Calculated properties

Q: What does r2SCAN+D3(BJ)-ATM give for Mo substituting for Sn in chalcopyrite CdSnP2 (I-42d) (1 in 8)?
A: The total magnetic moment per cell is 2 Bohr magnetons and the largest atomic spin magnetic moment is 1.210 Bohr magnetons.

Task: estimate the HSEsol result for a Br_{S} center (next to 1 Cr, 2 Ga and 1 Mg) in MgCrGaS4 (Imma, #74) (1 of 16 replaced) (remark: doubtful).
Answer: total magnetic moment per cell 13 Bohr magnetons

Task: estimate the PBEsol result for Nb substituting for Si in diamond cubic Si (Fd-3m) (1 in 32).
Answer: total magnetic moment per cell 0.993 Bohr magnetons and largest atomic spin magnetic moment 0.562 Bohr magnetons

Task: estimate the r2SCAN result for a Fe_{Mn} center in Mn2VPO7 (Cm, #8) (1 of 8 replaced).
Answer: total magnetic moment per cell 39 Bohr magnetons and largest atomic spin magnetic moment 4.207 Bohr magnetons

Task: estimate the PBEsol result for an Al_{Ge} center (site 1 of 3) in SrGe2O5 (P-1, #2) (1 of 8 replaced).
Answer: total magnetic moment per cell 1 Bohr magnetons and largest atomic spin magnetic moment 0.233 Bohr magnetons

Q: What does r2SCAN+rVV10 give for Se substituting for O (2-fold site) in CuSiO3 (Pmma) (1 in 18) (remark: not the ground state)?
A: The total magnetic moment per cell is 6 Bohr magnetons and the largest atomic spin magnetic moment is 0.724 Bohr magnetons.

Q: What does PBEsol+SOC give for Co substituting for Hf in HfO2 (P42/nmc) (25% Co) (remark: doubtful: the moment doesn't fit the electron count, so bands are partly filled on this k-mesh)?
A: The total magnetic moment per cell is 4.873 Bohr magnetons, the largest atomic spin magnetic moment is 3.038 Bohr magnetons and the maximum magnitude of the site-projected orbital moment is 0.045 Bohr magnetons.

Q: What does r2SCAN+D3(BJ) give for a neutral In_{Se} center (site 4 of 4) in In3Se2S (P3m1, #156) (periodic cell with 48 atoms) (remark: doubtful: the moment doesn't fit the electron count, so bands are partly filled on this k-mesh)?
A: The total magnetic moment per cell is 0.556 Bohr magnetons and the largest atomic spin magnetic moment is 0.102 Bohr magnetons.

Q: What does BEEF-vdW give for Mo substituting for Cr in CrPd9Ag2 (P4/mmm) (1 in 4) (remark: not the ground state; doubtful)?
A: The total magnetic moment per cell is 9.067 Bohr magnetons.

Task: estimate the MS-B86bl result for a neutral At interstitial in AlSeAt (C2/m) (36-atom cell).
Answer: total magnetic moment per cell 1.006 Bohr magnetons and largest atomic spin magnetic moment 0.308 Bohr magnetons

Q: What does r2SCAN-L give for a Sb_{Se} center in BeSe (P4/nmm, #129) (1 of 16 replaced)?
A: The total magnetic moment per cell is 0.999 Bohr magnetons and the largest atomic spin magnetic moment is 0.208 Bohr magnetons.

Task: estimate the r2SCAN result for a neutral V_{In} center (site 3 of 6) in a sheet of In6Ga2TeSe7 (periodic cell with 32 atoms) (remark: doubtful).
Answer: total magnetic moment per cell 0.333 Bohr magnetons and largest atomic spin magnetic moment 0.059 Bohr magnetons

Q: What does BEEF-vdW give for a Mn_{V} center in Ta2NbVN4 (P-6m2, #187) (1 of 4 replaced) (remark: doubtful)?
A: The total magnetic moment per cell is 1.975 Bohr magnetons.

Task: estimate the r2SCAN+rVV10 result for an Au_{Zn} center in Ag2ZnSiO4 (Pc, #7) (1 of 4 replaced).
Answer: total magnetic moment per cell 0.996 Bohr magnetons and largest atomic spin magnetic moment 0.244 Bohr magnetons

Task: estimate the rVV10 result for a Te_{Cl} center (site 2 of 2) in InClBr2 (P1, #1) (1 of 8 replaced).
Answer: total magnetic moment per cell 1 Bohr magnetons and largest atomic spin magnetic moment 0.553 Bohr magnetons

Task: estimate the r2SCAN+rVV10 result for Se substituting for Ga in wolframite-type GaTaO4 (P2/c) (1 in 4).
Answer: total magnetic moment per cell 1 Bohr magnetons

Task: estimate the GAM result for a neutral V_{Fe} center (next to 4 Fe, 6 Ni and 2 Pd) in Fe6PdNi5 (Cmmm, #65) (periodic cell with 36 atoms) (remark: doubtful).
Answer: total magnetic moment per cell 60.51 Bohr magnetons

Task: estimate the r2SCAN+D3(BJ) result for V substituting for S in BaMgS2O8 (R-3) (16.7% V).
Answer: total magnetic moment per cell 1 Bohr magnetons and largest atomic spin magnetic moment 0.676 Bohr magnetons

Task: estimate the LDA result for a Bi_{S} center (site 1 of 3) in Li2B2S5 (Cmcm, #63) (1 of 30 replaced).
Answer: total magnetic moment per cell 0.998 Bohr magnetons and largest atomic spin magnetic moment 0.234 Bohr magnetons

Task: estimate the r2SCAN+rVV10 result for a Bi_{Pb} center in rhombohedral Cs4PbBr6 (1 of 4 replaced).
Answer: total magnetic moment per cell 1 Bohr magnetons and largest atomic spin magnetic moment 0.501 Bohr magnetons

Q: What does r2SCAN give for a Zn_{Fe} center in calcite-type FeBO3 (1 of 8 replaced)?
A: The total magnetic moment per cell is 4 Bohr magnetons and the largest atomic spin magnetic moment is 3.931 Bohr magnetons.

Q: What does MS-B86bl give for a neutral Cr_{i} center in LiSrCrF6 (P312, #149) (periodic cell with 27 atoms)?
A: The total magnetic moment per cell is 15 Bohr magnetons and the largest atomic spin magnetic moment is 3.612 Bohr magnetons.

Q: What does PBEsol+U give for Mn substituting for Ge (6-fold site) in Ge3N4 (I41/amd) (1 in 12)?
A: The total magnetic moment per cell is 3.001 Bohr magnetons and the largest atomic spin magnetic moment is 3.196 Bohr magnetons.

Task: estimate the r2SCAN result for Zn substituting for Ni in Y2CoNiO6 (R-3) (1 in 4).
Answer: total magnetic moment per cell 10 Bohr magnetons and largest atomic spin magnetic moment 1.509 Bohr magnetons